Simulation summary

## coherent epitaxial Si₀.₅Ge₀.₅ film on Si(001), Ge atom (bonded to 2 Ge at 2.46 Å and 1 Si at 2.46 Å; 3.6 Å from the defect's centre; 4.7 Å into the Si0.5Ge0.5 from the interface) at a Si vacancy (charge -2; 2.1 Å into the Si0.5Ge0.5 from the interface) in a stack
PBEsol ΔSCF on HSE06 geometries results
remark: atoms' shifts narrowly missed their lab check; one small model of the interface
Ge 2p core-level shift (CLS) from the mean binding energy inside the Si₀.₅Ge₀.₅ in the absence of the defect: -0.80 eV
Ge 2p initial-state shift with respect to the average binding energy in the interior of the Si₀.₅Ge₀.₅ without the defect: -0.72 eV
contribution of final-state effects to the germanium 2p XPS peak shift from the mean position inside the Si₀.₅Ge₀.₅ without the defect: -0.08 eV